compound; space group; theory; volume [Å³ per atom]
Al2GeO7Si; Cm; SevenNet-0+D3(BJ) (machine-learned potential); 10.6